DFT results

InCrO$_3$ (R3c), +2% biaxial strain in the (11-20) plane | WC | total magnetic moment per atom: 0.6 μ_B/atom
CaTiCd4Sb4 (P2/m) | RPBE | total magnetic moment per atom: 0.2 μ_B/atom
NiPS$_3$ (nickel phosphorus trisulfide) (C2/m), +4.5% shear strain between [100] and [010] | LDA | total magnetic moment per atom: 0.0 μ_B/atom
Fe (iron) (Im$\bar{3}$m) | r2SCAN | total magnetic moment per atom: 2.4 μ_B/atom [experiment: saturation moment per atom = 2.22 μB (ground state)]
PtMn (P4/mmm), at 10 GPa, started as P4/mmm | LAK | total magnetic moment per atom: 2.2 μ_B/atom
VWS4 (P-6m2), -3% biaxial strain in the (10-10) plane | PBE+D3(BJ) | total magnetic moment per atom: 0.1 μ_B/atom
Ca$_3$FeO$_4$F (I4/mcm) | PBE+U | total magnetic moment per atom: 0.0 μ_B/atom
Ca$_4$Cr$_7$O$_{16}$ (Fmm2) | r2SCAN | total magnetic moment per atom: 0.0 μ_B/atom